Q: What does ωB97M-V//ωB97X-D3(BJ) give for the gas-phase dissociative electron attachment e⁻ + Te(NHMe)(NEtMe) → Te(NHMe)⁻ + NEtMe (remark: not checked against measurements)?
A: The thermodynamic energy threshold E_thr at 0 K is 0.20 eV.

Task: estimate the r2SCAN+rVV10 result for the reaction N(surface) + 2 H2O(g) → 2 O(surface) + NH3(g) + 1/2 H2(g) on formerly bare ZrN(100) after exchanging 4.8 N per nm² for O at 2 O per N (in-plane supercell area: 0.84 nm2) (remark: not checked against measurements; a rebuilt layer, which a real surface needn't reach).
Answer: integral reaction energy at this coverage, averaged from zero coverage -2.51 eV and average reaction energy from 2.4 per nm² to this coverage -2.89 eV

Task: estimate the r2SCAN on HSE06 geometries result for substitutional Os on the Ti site in tetragonal strontium titanium trioxide (charge +1, spin 3/2, about C1 symmetry, nucleus: Ti with 6 O at 1.87 to 2.04 Å, 3.93 Å from the atom with the most spin, mean of 3 alike) (remark: not checked against measurements; some of the distortion may be the host's own).
Answer: ⁴⁷Ti quadrupolar coupling constant 9.21 MHz

Task: estimate the harmonic transition-state theory on r2SCAN+rVV10//rev-vdW-DF2 result for the surface reaction H2O(ads) → OH(ads) + H(ads) on Cp-covered Ir(111) (1.9 Cp nm⁻²) (periodic surface cell of 1.61 square nanometres) (remark: the same calculation in rev-vdW-DF2 missed its lab check on clean surfaces' barriers; the layer rearranges into a lower form than its reference; the layer has a lower arrangement that the search missed; counts from the reactant's rearranged layer; the top may be too high, as its layer is in a higher form than the reactant's).
Answer: base-10 logarithm of the forward reaction rate constant in s⁻¹ at 200 °C 5.1, base-10 logarithm of the forward reaction rate constant in s⁻¹ at 300 °C 6.3 and base-10 logarithm of the forward reaction rate constant in s⁻¹ at 400 °C 7.1

Q: What does HSE06 give for the Ag interstitial in rhombohedral lanthanum aluminium oxide (in the energetically most favorable arrangement on its migration route) (remark: rough, as the host's stress is far from linear; a rival form or path lies close; not checked against measurements)?
A: The lowest principal elastic dipole moment at charge +1 and E_F = E_v (positive sign: defect expands the lattice) is 23.6 eV, the intermediate principal value of the elastic dipole tensor (positive = expansive) for charge state +1, Fermi level at the VBM is 27.8 eV and the largest principal value of the elastic dipole tensor in charge state +1 with the Fermi level at the VBM (positive for lattice expansion) is 38.3 eV.

Q: What does r2SCAN give for S on O's site next to interstitial H in monoclinic HfO2 (P21/c) (on the O site with 3 Hf neighbours at a mean 2.08 Å, net spin 1 μB at charge 0 and 0 μB at charge -1) (remark: one charge is never the lowest (negative U); this method missed its lab check)?
A: The (0/-1) charge transition level above the VBM is 2.06 eV and the (0/-1) charge transition level below the CBM is 2.52 eV.

Task: estimate the r2SCAN+rVV10 result for the etch step (*Si)SiF3 + *Ge-F → *Si-*Ge + SiF4(g), where the two that stay were already bonded before the step (SiF4 leaving, with a neighbour's F; once the site has reacted with 2 F2) on F/Si0.5Ge0.5(100)-(2×1) at a coverage of one F on each dimer atom (on the Si atom starting with three Si–F bonds (1.56, 1.58, 1.60 Å) and one Si–Si bond (2.33 Å), rupture of the 2.33 Å bond, 1.22 nm² per cell) (remark: this method missed its lab check on desorption; may include the relief of strain in an etched pit; one random arrangement of the alloy).
Answer: reaction energy to separated products -0.02 eV

Task: estimate the r2SCAN result for an ordered alloy with Be on 1 of 16 Mo sites in molybdenum (Mo) (Im-3m, No. 229) (neutral Mo15Be supercell, space group Pm-3m, uniaxial tension along [100], transverse stresses relaxed).
Answer: ΔV/V_0 at 1% tensile strain 0.5 %, ΔV/V_0 at 2.5% tensile strain 1.1 %, ΔV/V_0 at 5% tensile strain 2.3 %, ΔV/V_0 at 7.5% tensile strain 3.2 %, ΔV/V_0 at 10% tensile strain 4.1 % and ΔV/V_0 at 12.5% tensile strain 4.7 %

Q: What does optB86b-vdW on r2SCAN geometries give for Cu migration by the interstitial mechanism in Mo3Si (Pm-3n) (remark: not checked against measurements)?
A: The 3D migration barrier is 0.25 eV and the highest saddle-point energy along the Cu diffusion path relative to bulk Cu is 6.05 eV.

Q: What does HSE06 give for substitutional vanadium on the Ga site in monoclinic gallium sesquioxide (6-coordinate Ga site, mean Ga–O bond length 2.00 Å, spin-only moments 0 μB (charge +2) and 1 μB (charge +1), charge +2 in a higher-lying local minimum) (remark: the host also self-traps holes; such barriers missed their lab check, and real ones can be far lower)?
A: The classical hole capture barrier at charge +1 from the configuration coordinate diagram is 0.00 eV and the non-radiative hole-capture barrier by Marcus theory, starting from charge state +1 is 0.00 eV.

Task: estimate the G0W0 from r2SCAN + r2SCAN relaxation energies result for substitutional Se on the O site in macedonite (lead(II) titanate) (Wyckoff 1b site, 1-fold coordinated by Ti, mean neighbour distance 1.76 Å) (remark: the host's gap is unsure; not converged with the cell's size; not checked against measurements).
Answer: (+1/0) charge transition level above the VBM 0.76 eV

Task: estimate the PBEsol on r2SCAN geometries result for one impact of a neutral 25 eV He atom on clean W(100) surface (normal incidence, aim line 1.18 Å off one topmost W and 1.79 Å off a second topmost W, 0 K, frame of greatest force on the projectile) (remark: not checked against measurements; one trajectory, not a mean).
Answer: E_pot − E_pot(slab at rest, projectile at ∞) 19.61 eV

Task: estimate the LAK on r2SCAN geometries result for a Zn atom (bonded to 3 O; to 4 O without the defect; 2.74 Å from the defect) at an O vacancy with one H 2.7 Å away (charge -1; as H on metal; the missing O was bonded to 4 Zn; the metals nearest to the vacant site are Zn at 1.6 Å, Zn at 1.7 Å, Zn at 1.7 Å, Zn at 2.8 Å and Zn at 3.1 Å) in a-In-Zn-O (cation ratio In:Zn = 1:5) (remark: such values missed their lab check; a learned potential made the glass; metals trap two of the electrons, and in HSE06 such forms are almost never as stable as charge +1).
Answer: QCC C_Q for Zn-67 54.5 MHz

Q: What does RPBE//rev-vdW-DF2 give for the reaction AlH3(N(CH3)3)* → AlH3* + N(CH3)3* on Al/Cu-terminated θ-CuAl2(101) (remark: a bond is so stretched that an adsorbate may be little more than its pieces; the barrier may be far too high, as the path may not begin at the reactant's lowest pose; it probably has a faster way to split)?
A: The activation barrier relative to the adsorbed reactant is 0.51 eV.

Q: What does r2SCAN give for substitutional Cu on the Ti site in anatase titanium(IV) oxide (N↑ − N↓ equivalent to 3 μB at q = 0 and 2 μB at q = -1) (remark: the same atoms are lower as another defect; the host itself traps this carrier about as well; this method missed its lab check)?
A: The (0/-1) charge transition level above the VBM is 0.17 eV and the (0/-1) charge transition level below the CBM is 2.36 eV.

Task: estimate the RPBE//rev-vdW-DF2 result for CH3CH(CH3)OH adsorbed on (0001)-oriented ruthenium after prior adsorption of 1.9 C₅H₅ groups per nm² (periodic surface cell of 1.59 square nanometres) (remark: the same calculation in rev-vdW-DF2 missed its lab check on clean surfaces).
Answer: energy of adsorption (negative = exothermic) 0.28 eV